tetragonal Cs2TaCl4I2 (I4/mmm, tetragonal)
functional: r2SCAN-L
remark: doubtful: a missing or small moment may come from starting with too little spin, or none
calculated band gap Eg: 0.00 eV

trigonal TlCrVI6 (P312, trigonal)
functional: PBEsol
elastic modulus C44: 9.33 GPa
largest local magnetic moment (spin contribution): 3.239 μB
ν (Hill average): 0.294
longitudinal sound speed in the polycrystalline material: 2.353 km s⁻¹
speed of sound (shear waves, polycrystal): 1.270 km s⁻¹
Debye temperature from elastic constants: 127.5 K

monoclinic BaSrGeO4 (P21/m, monoclinic)
functional: PBEsol
calculated largest spacing between adjacent energy levels near the Fermi level: 3.817 eV
calculated electronic gap between occupied and empty levels: 3.817 eV

ScNi2Al2 (P4/nmm), (100) surface, 5.7 Å film
functional: HSE06
calculated band gap Eg: 0.00 eV

monoclinic KAlS2 (C2/c, monoclinic), (001) facet, 10.1 Å thick film
functional: HSE06
calculated smallest valence-to-conduction band gap at the same k-point: 4.233 eV

HfZrS2Te2, ultrathin sheet
functional: r2SCAN
CBM depth below vacuum: 4.94 eV

tetragonal Fe5GaP (P4/mmm, tetragonal), neutral Fe-on-P antisite (Fe(P)), 28-atom cell, chemical potentials of the pure elements
functional: LDA
remark: doubtful: it includes the strain energy of another functional's geometry
defect formation energy: 3.29 eV

tetragonal La2RhAl4Ge2 (I4/mmm, tetragonal), (100) facet, 8.5 Å thick film
functional: r2SCAN+SOC
electronic density of states near the Fermi level (within about 0.2 eV): 0.478 states/eV per atom

delafossite PdCoO2 (R-3m), Mn substituting for Co, 1 in 7
functional: r2SCAN
lattice parameter along the a axis: 2.833 Å
cell parameter along the c axis: 17.88 Å
mean dopant-site bond length (CN = 6): 1.913 Å
relative change in volume per atom: 1.209 %

La3Bi7, thin (010)-oriented layer, approx. thickness 13 Å, Sn instead of the outermost Bi
functional: rev-vdW-DF2
calculated band gap Eg: 0.00 eV

RhPt2Al3 (P4/mmm)
functional: r2SCAN+SOC
electronic density of states near the Fermi level (within about 0.2 eV): 0.362 states/eV per atom

monoclinic thallium(I) trithiocarbonate (C2/c, monoclinic)
functional: r2SCAN
formation energy: -0.18 eV atom⁻¹
experimental value: Tl2CS3 (phase not stated): formation enthalpy = -87.9 kJ/mol (298 K)